TaVCrC (space group P$\bar{3}$m1, trigonal); WC; density of states within about 0.2 eV of the Fermi level: 0.728 states/eV per atom
BiRuFe$_{2}$O$_{6}$ (space group R3, rhombohedral); AM05; density of states within about 0.2 eV of the Fermi level: 0.519 states/eV per atom; spin polarisation near the Fermi level: -82.53 %; largest spin moment on one atom: 3.367 μB
WNCl, sheet; MS2; density of states within about 0.2 eV of the Fermi level: 0.479 states/eV per atom
CoNiCu (space group Imm2, orthorhombic); DFT-PBEsol; density of states within about 0.2 eV of the Fermi level: 1.180 states/eV per atom; mean Fermi velocity: 2.320 10⁵ m/s; spin polarisation near the Fermi level: -73.99 %; largest spin moment on one atom: 1.648 μB